Simulation summary

crystal	case	functional	mean Sr charge state from Bader partitioning, positive for electron loss [e]	mean Zr charge state from Bader partitioning, positive for electron loss [e]	mean O charge state from Bader partitioning, positive for electron loss [e]
Sr-substituted Pbca ZrO₂ (antipolar orthorhombic), Sr/(all cations) = 6.25%, compensating O vacancy site fraction = 3.12%	clamped to the polar phase's (111) plane at 0% biaxial strain, in its own lowest orientation, one quasi-random Zr30Sr2O62 cell	r2SCAN+rVV10	1.61	2.68	-1.35